{"compound": "TiRu6Si5", "space_group": "Cmmm", "method": "r2SCAN+rVV10 with HSE06's edges", "Schottky barrier E_C − E_F at the junction with SrTiO₃(001) (r2SCAN+rVV10, HSE06-corrected band edges) [eV]": 0.83, "Φ_Bp at the SrTiO₃(001) interface (r2SCAN+rVV10, HSE06 band edges) [eV]": 2.52}